Relaxed structures from a DFT study of Be on Si's site at the 90° Shockley partial in Si (Fd-3m)

They can include metastable forms and reference structures, such as a clean host or a free molecule. Learned potentials proposed many of the starting structures, and made any amorphous part.

The defect in the dipole's cell (BeSi575, charge -1, net moment 1 μB), relaxed in r2SCAN:
576
Lattice="18.8433 -18.9121 -0.0004 21.0148 18.9121 -0.0003 0 0 15.3992" pbc="T T T"
Si 16.452 -12.99 0.048
Si 23.081 -12.992 0.045
Si 18.668 -12.202 0.04
Si 25.253 -12.159 0.036
Si 11.933 -9.842 0.032
Si 14.171 -9.044 -0.001
Si 9.705 -5.786 0.047
Si 30.725 5.813 0.041
Si 32.952 6.674 0.049
Si 26.255 9.056 0
Si 28.494 9.859 0.033
Si 15.158 12.173 0.032
Si 21.749 12.211 0.038
Si 17.332 13.003 0.039
Si 23.965 12.999 0.048
Si 21.002 -16.152 0.103
Si 16.544 -15.351 0.092
Si 7.474 -6.654 0.052
Si 9.695 -3.37 0.068
Si 31.742 -2.862 0.089
Si 5.062 -2.748 0.11
Si 35.346 2.756 0.105
Si 8.646 2.896 0.128
Si 30.738 3.407 0.056
Si 4.336 3.567 0.102
Si 17.227 15.356 0.093
Si 23.864 15.359 0.093
Si 19.405 16.162 0.099
Si 37.921 -0.393 0.192
Si 2.472 0.402 0.194
Si 4.731 -0.392 0.261
Si 35.655 0.397 0.251
Si 31.188 -0.588 0.375
Si 9.089 0.618 0.533
Si 11.361 0.627 1.421
Be 29.021 -0.628 1.552
Si 15.752 -0.396 1.687
Si 22.444 -0.387 1.75
Si 18.016 0.394 1.749
Si 24.719 0.39 1.698
Si 26.494 -3.58 1.823
Si 13.152 -3.472 1.822
Si 19.912 -3.539 1.825
Si 28.678 -2.787 1.82
Si 15.454 -2.741 1.816
Si 22.151 -2.734 1.816
Si 18.292 2.744 1.811
Si 24.994 2.74 1.819
Si 11.777 2.909 1.782
Si 20.53 3.547 1.824
Si 27.296 3.47 1.829
Si 13.992 3.595 1.799
Si 14.053 5.933 1.839
Si 15.293 -9.84 1.929
Si 21.948 -9.844 1.917
Si 28.518 -9.799 1.863
Si 17.525 -9.055 1.917
Si 24.143 -9.036 1.907
Si 30.725 -6.788 1.856
Si 17.563 -6.691 1.874
Si 24.173 -6.692 1.869
Si 13.086 -5.852 1.878
Si 19.797 -5.899 1.866
Si 26.375 -5.914 1.85
Si 20.634 5.907 1.864
Si 27.342 5.853 1.879
Si 16.259 6.704 1.861
Si 22.868 6.698 1.875
Si 9.685 6.797 1.858
Si 16.278 9.048 1.902
Si 22.898 9.062 1.916
Si 11.901 9.809 1.861
Si 25.13 9.847 1.929
Si 18.474 9.855 1.913
Si 17.686 -16.143 2.023
Si 19.885 -15.351 2.019
Si 13.082 -13.022 1.98
Si 19.783 -12.994 1.971
Si 15.311 -12.213 1.967
Si 21.981 -12.199 1.963
Si 10.814 -9.023 1.958
Si 10.828 -6.618 1.96
Si 32.896 -5.963 1.953
Si 6.316 -5.885 1.982
Si 32.822 -3.626 2.014
Si 6.242 -3.513 2.021
Si 34.959 -2.757 2.022
Si 8.464 -2.648 2.029
Si 31.929 2.659 2.018
Si 5.436 2.768 2.038
Si 34.158 3.515 2.016
Si 7.565 3.659 2.04
Si 7.506 5.991 1.967
Si 29.596 6.631 1.958
Si 29.609 9.035 1.958
Si 18.433 12.21 1.957
Si 25.103 12.218 1.967
Si 20.632 13.003 1.968
Si 20.524 15.359 2.015
Si 22.722 16.152 2.024
Si 1.397 -0.4 2.111
Si 39 0.408 2.106
Si 34.519 -0.422 2.165
Si 5.801 0.421 2.21
Si 32.181 0.296 2.307
Si 8.083 -0.311 2.392
Si 12.378 -0.304 3.416
Si 28.028 0.291 3.352
Si 25.755 -0.387 3.629
Si 14.674 0.405 3.587
Si 29.633 -3.764 3.721
Si 16.558 -3.538 3.747
Si 23.214 -3.529 3.746
Si 18.822 -2.75 3.745
Si 25.433 -2.736 3.716
Si 12.027 -2.645 3.739
Si 19.096 -0.399 3.68
Si 21.355 0.405 3.68
Si 15.001 2.748 3.715
Si 21.619 2.757 3.744
Si 17.224 3.538 3.739
Si 23.883 3.542 3.747
Si 10.774 3.757 3.733
Si 18.637 -9.844 3.847
Si 25.225 -9.827 3.836
Si 27.421 -9.053 3.792
Si 14.167 -9.048 3.849
Si 20.852 -9.049 3.836
Si 14.2 -6.667 3.807
Si 20.887 -6.69 3.796
Si 27.425 -6.735 3.774
Si 29.644 -6.061 3.781
Si 16.455 -5.901 3.794
Si 23.101 -5.885 3.786
Si 28.374 2.622 3.762
Si 17.325 5.895 3.78
Si 23.975 5.906 3.794
Si 10.779 6.062 3.771
Si 12.999 6.739 3.769
Si 19.541 6.698 3.792
Si 26.23 6.674 3.808
Si 12.999 9.059 3.788
Si 19.569 9.058 3.833
Si 26.255 9.055 3.849
Si 15.193 9.842 3.828
Si 21.785 9.851 3.845
Si 16.542 -15.353 3.939
Si 16.45 -12.992 3.897
Si 23.08 -12.993 3.894
Si 18.666 -12.204 3.889
Si 25.253 -12.16 3.886
Si 11.928 -9.85 3.882
Si 7.474 -6.654 3.902
Si 9.705 -5.786 3.897
Si 9.695 -3.37 3.917
Si 35.342 2.755 3.949
Si 30.7 3.375 3.913
Si 30.711 5.791 3.895
Si 32.941 6.662 3.9
Si 28.493 9.859 3.882
Si 15.155 12.178 3.871
Si 21.749 12.211 3.887
Si 17.33 13.005 3.886
Si 23.965 12.999 3.897
Si 17.224 15.359 3.937
Si 23.865 15.359 3.941
Si 19.402 16.162 3.944
Si 21.002 -16.153 3.951
Si 31.751 -2.887 3.97
Si 5.062 -2.748 3.958
Si 37.902 -0.395 4.021
Si 2.473 0.402 4.041
Si 8.647 2.896 3.977
Si 4.336 3.566 3.952
Si 4.732 -0.393 4.11
Si 35.623 0.392 4.067
Si 31.272 -0.611 4.355
Si 9.09 0.618 4.383
Si 29.008 -0.609 5.247
Si 11.363 0.627 5.272
Si 15.751 -0.396 5.537
Si 28.646 -2.899 5.625
Si 22.411 -0.385 5.613
Si 18.016 0.393 5.6
Si 24.665 0.404 5.557
Si 11.777 2.909 5.632
Si 13.993 3.594 5.649
Si 28.52 -9.801 5.714
Si 30.737 -6.796 5.711
Si 17.561 -6.691 5.724
Si 24.165 -6.695 5.715
Si 13.086 -5.853 5.728
Si 19.794 -5.9 5.716
Si 26.369 -5.924 5.692
Si 26.432 -3.586 5.651
Si 13.152 -3.473 5.672
Si 19.906 -3.541 5.676
Si 15.454 -2.741 5.666
Si 22.142 -2.736 5.665
Si 18.292 2.743 5.661
Si 24.974 2.75 5.675
Si 20.529 3.547 5.673
Si 27.273 3.491 5.677
Si 14.054 5.933 5.689
Si 20.633 5.908 5.713
Si 27.334 5.867 5.736
Si 16.26 6.704 5.709
Si 22.867 6.698 5.724
Si 9.686 6.796 5.709
Si 16.278 9.05 5.748
Si 11.905 9.802 5.716
Si 13.087 -13.018 5.829
Si 19.782 -12.995 5.82
Si 15.314 -12.21 5.816
Si 21.98 -12.2 5.812
Si 15.293 -9.839 5.778
Si 21.946 -9.846 5.766
Si 17.525 -9.055 5.766
Si 10.813 -9.024 5.808
Si 24.141 -9.038 5.756
Si 10.827 -6.619 5.81
Si 32.911 -5.979 5.809
Si 6.316 -5.885 5.832
Si 7.507 5.99 5.817
Si 29.593 6.631 5.808
Si 29.608 9.035 5.809
Si 22.897 9.062 5.765
Si 25.129 9.848 5.779
Si 18.475 9.854 5.762
Si 18.434 12.21 5.804
Si 25.103 12.219 5.817
Si 20.632 13.004 5.816
Si 17.685 -16.144 5.87
Si 19.884 -15.352 5.867
Si 32.849 -3.647 5.873
Si 6.242 -3.513 5.87
Si 34.977 -2.758 5.878
Si 8.464 -2.648 5.879
Si 38.989 0.406 5.941
Si 31.947 2.659 5.865
Si 5.436 2.768 5.887
Si 34.169 3.521 5.864
Si 7.566 3.659 5.89
Si 20.524 15.361 5.861
Si 22.722 16.152 5.871
Si 1.391 -0.401 5.953
Si 34.595 -0.411 6.039
Si 5.802 0.421 6.059
Si 8.083 -0.311 6.241
Si 32.312 0.317 6.203
Si 12.38 -0.304 7.268
Si 28.047 0.307 7.264
Si 14.677 0.404 7.44
Si 19.085 -0.399 7.537
Si 25.753 -0.394 7.452
Si 21.338 0.408 7.542
Si 27.422 -9.049 7.64
Si 20.887 -6.689 7.645
Si 27.424 -6.729 7.621
Si 29.643 -6.05 7.62
Si 16.454 -5.901 7.644
Si 23.101 -5.886 7.635
Si 29.644 -3.744 7.578
Si 16.556 -3.538 7.599
Si 23.208 -3.529 7.595
Si 18.818 -2.751 7.597
Si 25.43 -2.74 7.57
Si 12.027 -2.646 7.589
Si 15.002 2.748 7.566
Si 28.393 2.652 7.59
Si 21.612 2.76 7.599
Si 17.225 3.538 7.59
Si 23.873 3.549 7.603
Si 10.774 3.756 7.583
Si 17.326 5.895 7.63
Si 23.971 5.912 7.648
Si 10.78 6.061 7.621
Si 13 6.736 7.62
Si 19.541 6.697 7.643
Si 13.002 9.055 7.641
Si 16.453 -12.989 7.746
Si 23.081 -12.992 7.743
Si 18.668 -12.202 7.739
Si 25.254 -12.159 7.735
Si 11.929 -9.848 7.732
Si 18.638 -9.842 7.696
Si 25.225 -9.825 7.685
Si 14.168 -9.048 7.699
Si 20.853 -9.048 7.686
Si 14.199 -6.667 7.657
Si 9.705 -5.786 7.747
Si 30.715 5.796 7.744
Si 26.224 6.683 7.662
Si 32.946 6.664 7.749
Si 19.569 9.057 7.683
Si 26.252 9.062 7.703
Si 15.198 9.834 7.68
Si 21.785 9.85 7.695
Si 28.493 9.86 7.733
Si 15.166 12.167 7.726
Si 21.749 12.211 7.736
Si 17.338 13.002 7.738
Si 23.964 12.999 7.747
Si 21.002 -16.152 7.8
Si 16.549 -15.349 7.789
Si 7.473 -6.653 7.752
Si 9.695 -3.369 7.767
Si 31.773 -2.888 7.813
Si 5.061 -2.748 7.807
Si 35.352 2.759 7.8
Si 8.647 2.896 7.827
Si 30.723 3.379 7.76
Si 4.336 3.567 7.801
Si 17.237 15.355 7.791
Si 23.864 15.359 7.79
Si 19.413 16.162 7.797
Si 37.934 -0.393 7.882
Si 2.47 0.402 7.885
Si 35.676 0.402 7.937
Si 4.73 -0.392 7.956
Si 31.326 -0.609 8.206
Si 9.089 0.617 8.233
Si 29.063 -0.616 9.12
Si 11.361 0.626 9.121
Si 15.752 -0.396 9.393
Si 24.689 0.403 9.406
Si 26.373 -5.922 9.543
Si 26.437 -3.583 9.504
Si 13.152 -3.472 9.523
Si 19.908 -3.539 9.527
Si 28.652 -2.899 9.485
Si 15.455 -2.741 9.518
Si 22.144 -2.735 9.518
Si 22.426 -0.385 9.459
Si 18.018 0.393 9.46
Si 18.291 2.744 9.514
Si 24.978 2.75 9.522
Si 11.777 2.908 9.482
Si 20.528 3.547 9.529
Si 27.279 3.482 9.526
Si 13.993 3.593 9.499
Si 14.055 5.931 9.54
Si 15.295 -9.837 9.628
Si 21.948 -9.843 9.616
Si 28.519 -9.798 9.563
Si 17.527 -9.053 9.616
Si 24.144 -9.036 9.606
Si 30.735 -6.786 9.557
Si 17.563 -6.69 9.574
Si 24.167 -6.692 9.565
Si 13.086 -5.853 9.578
Si 19.796 -5.899 9.566
Si 20.633 5.908 9.566
Si 27.338 5.863 9.58
Si 16.26 6.702 9.561
Si 22.866 6.698 9.579
Si 9.685 6.798 9.558
Si 16.28 9.046 9.601
Si 22.896 9.063 9.618
Si 11.903 9.809 9.562
Si 18.476 9.853 9.613
Si 25.127 9.85 9.631
Si 17.691 -16.141 9.721
Si 19.889 -15.349 9.717
Si 13.09 -13.015 9.679
Si 19.785 -12.993 9.67
Si 15.317 -12.208 9.666
Si 21.983 -12.198 9.662
Si 10.814 -9.023 9.658
Si 10.828 -6.618 9.66
Si 32.915 -5.984 9.656
Si 6.315 -5.884 9.682
Si 32.856 -3.653 9.722
Si 6.24 -3.512 9.72
Si 34.984 -2.759 9.725
Si 8.463 -2.648 9.729
Si 31.957 2.659 9.719
Si 5.434 2.768 9.737
Si 34.177 3.524 9.713
Si 7.565 3.659 9.739
Si 7.506 5.991 9.666
Si 29.596 6.631 9.657
Si 29.609 9.036 9.658
Si 18.437 12.208 9.657
Si 25.102 12.221 9.668
Si 20.635 13.003 9.668
Si 20.529 15.359 9.714
Si 22.726 16.152 9.723
Si 1.405 -0.399 9.807
Si 39.013 0.41 9.799
Si 34.619 -0.41 9.887
Si 5.797 0.421 9.908
Si 8.08 -0.311 10.091
Si 32.341 0.319 10.061
Si 12.376 -0.305 11.117
Si 28.07 0.313 11.123
Si 25.776 -0.394 11.304
Si 14.671 0.404 11.29
Si 29.651 -3.742 11.44
Si 16.561 -3.537 11.45
Si 23.214 -3.526 11.446
Si 25.437 -2.738 11.426
Si 12.026 -2.646 11.439
Si 19.106 -0.399 11.391
Si 21.372 0.404 11.403
Si 15 2.748 11.416
Si 28.402 2.657 11.442
Si 17.223 3.539 11.442
Si 10.773 3.757 11.432
Si 18.64 -9.84 11.546
Si 25.226 -9.823 11.536
Si 14.17 -9.046 11.549
Si 20.855 -9.046 11.536
Si 27.423 -9.047 11.49
Si 14.201 -6.665 11.508
Si 20.89 -6.687 11.496
Si 27.426 -6.726 11.473
Si 29.645 -6.048 11.472
Si 16.457 -5.9 11.495
Si 23.105 -5.883 11.486
Si 18.825 -2.749 11.45
Si 21.621 2.757 11.45
Si 23.884 3.539 11.46
Si 17.325 5.896 11.482
Si 23.976 5.905 11.499
Si 10.779 6.062 11.471
Si 12.998 6.739 11.468
Si 19.54 6.699 11.495
Si 26.229 6.674 11.512
Si 12.999 9.06 11.489
Si 19.569 9.058 11.534
Si 15.197 9.834 11.53
Si 21.784 9.851 11.547
Si 16.553 -15.347 11.638
Si 16.456 -12.987 11.596
Si 23.081 -12.992 11.594
Si 18.671 -12.2 11.589
Si 25.254 -12.158 11.585
Si 11.931 -9.846 11.582
Si 7.473 -6.653 11.601
Si 9.704 -5.785 11.596
Si 9.694 -3.369 11.617
Si 35.358 2.76 11.65
Si 30.731 3.383 11.611
Si 30.719 5.799 11.593
Si 32.949 6.667 11.599
Si 26.254 9.057 11.551
Si 28.493 9.861 11.581
Si 15.164 12.167 11.579
Si 21.749 12.212 11.589
Si 17.337 13.001 11.588
Si 23.964 13 11.599
Si 17.235 15.353 11.643
Si 23.864 15.36 11.643
Si 19.412 16.161 11.647
Si 21.002 -16.151 11.652
Si 31.783 -2.89 11.658
Si 5.062 -2.747 11.659
Si 37.945 -0.392 11.73
Si 2.471 0.402 11.743
Si 8.646 2.896 11.677
Si 4.336 3.568 11.652
Si 4.731 -0.392 11.811
Si 35.693 0.404 11.785
Si 31.35 -0.609 12.048
Si 9.087 0.618 12.082
Si 29.1 -0.605 12.975
Si 11.359 0.627 12.971
Si 15.751 -0.396 13.238
Si 28.664 -2.889 13.348
Si 22.471 -0.388 13.323
Si 18.016 0.394 13.302
Si 24.761 0.389 13.294
Si 11.776 2.909 13.331
Si 13.991 3.595 13.349
Si 28.519 -9.797 13.414
Si 30.73 -6.784 13.412
Si 17.566 -6.688 13.425
Si 24.171 -6.689 13.416
Si 13.087 -5.852 13.428
Si 19.801 -5.897 13.417
Si 26.376 -5.916 13.395
Si 26.447 -3.576 13.36
Si 13.152 -3.472 13.372
Si 19.918 -3.537 13.379
Si 15.454 -2.741 13.367
Si 22.16 -2.733 13.375
Si 18.292 2.744 13.362
Si 24.996 2.742 13.379
Si 20.53 3.548 13.377
Si 27.293 3.475 13.387
Si 14.053 5.933 13.389
Si 20.634 5.908 13.414
Si 27.343 5.858 13.432
Si 16.259 6.704 13.412
Si 22.868 6.698 13.427
Si 9.685 6.799 13.407
Si 11.902 9.811 13.412
Si 13.093 -13.013 13.529
Si 19.784 -12.993 13.521
Si 15.319 -12.206 13.516
Si 21.982 -12.198 13.513
Si 15.297 -9.835 13.478
Si 21.949 -9.842 13.467
Si 17.529 -9.051 13.466
Si 10.814 -9.022 13.507
Si 24.145 -9.034 13.456
Si 10.828 -6.617 13.509
Si 32.91 -5.982 13.507
Si 6.315 -5.885 13.532
Si 7.506 5.992 13.516
Si 29.598 6.636 13.506
Si 16.278 9.049 13.453
Si 29.609 9.038 13.506
Si 22.898 9.062 13.467
Si 25.129 9.848 13.48
Si 18.475 9.854 13.464
Si 18.434 12.209 13.509
Si 25.103 12.219 13.517
Si 20.633 13.004 13.519
Si 17.687 -16.142 13.574
Si 19.886 -15.35 13.569
Si 32.844 -3.652 13.578
Si 6.241 -3.513 13.571
Si 34.975 -2.761 13.574
Si 8.463 -2.648 13.579
Si 31.963 2.664 13.568
Si 5.435 2.768 13.587
Si 34.18 3.527 13.562
Si 7.565 3.66 13.589
Si 20.525 15.361 13.567
Si 22.723 16.153 13.575
Si 1.397 -0.399 13.663
Si 34.628 -0.411 13.726
Si 39 0.408 13.659
Si 5.8 0.421 13.76
Si 8.082 -0.311 13.942
Si 32.359 0.325 13.907
Si 12.377 -0.304 14.966
Si 28.297 0.288 15.06
Si 14.673 0.405 15.137
Si 19.098 -0.399 15.231
Si 25.9 -0.403 15.195
Si 21.359 0.405 15.236
Si 27.42 -9.048 15.34
Si 20.895 -6.686 15.346
Si 27.422 -6.728 15.327
Si 29.635 -6.039 15.322
Si 16.457 -5.899 15.344
Si 23.111 -5.88 15.339
Si 29.618 -3.736 15.326
Si 16.56 -3.537 15.297
Si 23.236 -3.522 15.302
Si 18.823 -2.749 15.296
Si 25.468 -2.735 15.296
Si 12.026 -2.645 15.288
Si 15.001 2.749 15.265
Si 28.437 2.651 15.294
Si 21.621 2.757 15.296
Si 17.224 3.539 15.29
Si 23.885 3.542 15.305
Si 10.773 3.757 15.282
Si 17.325 5.896 15.331
Si 23.976 5.906 15.346
Si 10.779 6.062 15.32
Si 12.998 6.739 15.318
Si 19.54 6.699 15.343
Si 12.999 9.059 15.338
Si 18.64 -9.84 15.396
Si 25.225 -9.825 15.386
Si 20.856 -9.046 15.387
Si 14.202 -6.664 15.357
Si 26.23 6.674 15.361
Si 19.569 9.058 15.384
Si 15.194 9.838 15.382
Si 21.785 9.851 15.396
